According to DFT-r2SCAN, LaHfRh (space group P4/nmm) has an electron occupation of the 4d subshell per rhodium atom of 8.3 and a DOS-weighted average of E − EF over occupied Rh 4d states of -2.98 eV.

According to DFT-r2SCAN, tetragonal V3Ni4Pt (space group I4/mmm, #139) has an electron occupation of the 3d subshell per vanadium atom of 4.0, a DOS-weighted average of E − EF over occupied V 3d states of -2.14 eV, an electron occupation of the 3d subshell per nickel atom of 8.8, a DOS-weighted average of E − EF over occupied Ni 3d states of -2.27 eV, an electron occupation of the 5d subshell per platinum atom of 8.9 and a DOS-weighted average of E − EF over occupied Pt 5d states of -4.63 eV.

According to DFT-r2SCAN, tetragonal Mg2Zr2NiPtZn2 (space group P-4m2, #115) has an electron occupation of the 4d subshell per zirconium atom of 3.7, a DOS-weighted average of E − EF over occupied Zr 4d states of -2.03 eV, an electron occupation of the 3d subshell per nickel atom of 8.9, a DOS-weighted average of E − EF over occupied Ni 3d states of -1.71 eV, an electron occupation of the 5d subshell per platinum atom of 9.1 and a DOS-weighted average of E − EF over occupied Pt 5d states of -3.63 eV.

According to r2SCAN+rVV10, monoclinic Na2CdSnSe2S2 (space group C2, #5) has an electron occupation of the 4d subshell per cadmium atom of 10, a DOS-weighted average of E − E_VBM over occupied Cd 4d states of -7.63 eV, an electron occupation of the 5s subshell per tin atom of 1.2, a DOS-weighted average of E − E_VBM over occupied Sn 5s states of -7.86 eV, an electron occupation of the 5p subshell per tin atom of 2.0 and an electron occupation of the 4p subshell per selenium atom of 4.9.

At the r2SCAN+rVV10 level, orthorhombic IF3 (space group Pnma, #62) shows an electron occupation of the 5p subshell per iodine atom of 3.0, a DOS-weighted average of E − E_VBM over occupied I 5p states of -3.35 eV, an electron occupation of the 2p subshell per fluorine atom of 5.4 and a DOS-weighted average of E − E_VBM over occupied F 2p states of -4.38 eV.

At the r2SCAN+rVV10 level, C13H14N4O4 (space group P-1) shows an electron occupation of the 2p subshell per nitrogen atom of 3.3 and a DOS-weighted average of E − E_VBM over occupied N 2p states of -5.15 eV.

At the DFT-r2SCAN level, Pd9Au2Sn (space group P4/mmm) shows an electron occupation of the 5p subshell per tin atom of 2.4 and a DOS-weighted average of E − EF over occupied Sn 5p states of -4.28 eV.

According to DFT-r2SCAN, Co5Zn2GaB2 (space group P4/mbm) has an electron occupation of the 3d subshell per cobalt atom of 8.0, a DOS-weighted average of E − EF over occupied Co 3d states of -1.77 eV, an electron occupation of the 3d subshell per zinc atom of 10, a DOS-weighted average of E − EF over occupied Zn 3d states of -7.22 eV, an electron occupation of the 4s subshell per gallium atom of 1.2 and a DOS-weighted average of E − EF over occupied Ga 4s states of -7.55 eV.

At the DFT-r2SCAN level, tetragonal YMnRuP2 (space group I-4m2, #119) shows an electron occupation of the 4d subshell per yttrium atom of 2.3, a DOS-weighted average of E − EF over occupied Y 4d states of -3.62 eV, an electron occupation of the 3d subshell per manganese atom of 5.8, a DOS-weighted average of E − EF over occupied Mn 3d states of -3.19 eV, an electron occupation of the 4d subshell per ruthenium atom of 7.5 and a DOS-weighted average of E − EF over occupied Ru 4d states of -3.27 eV.

At the DFT-r2SCAN level, double perovskite NaSm2IrO6 shows an electron occupation of the 5d subshell per samarium atom of 1.2, a DOS-weighted average of E − E_VBM over occupied Sm 5d states of -3.92 eV, an electron occupation of the 5d subshell per iridium atom of 6.3, a DOS-weighted average of E − E_VBM over occupied Ir 5d states of -4.53 eV, an electron occupation of the 2p subshell per oxygen atom of 4.9 and a DOS-weighted average of E − E_VBM over occupied O 2p states of -3.44 eV.

At the DFT-r2SCAN level, rhombohedral YCu2Al (space group R-3m, #166) shows an electron occupation of the 4d subshell per yttrium atom of 2.2, a DOS-weighted average of E − EF over occupied Y 4d states of -2.38 eV, an electron occupation of the 3d subshell per copper atom of 9.7, a DOS-weighted average of E − EF over occupied Cu 3d states of -3.54 eV, an electron occupation of the 3p subshell per aluminum atom of 2.8 and a DOS-weighted average of E − EF over occupied Al 3p states of -2.77 eV.

At the r2SCAN+rVV10 level, Co2MnTe3 (space group P21/m) shows an electron occupation of the 5p subshell per tellurium atom of 4.4 and a DOS-weighted average of E − EF over occupied Te 5p states of -3.20 eV.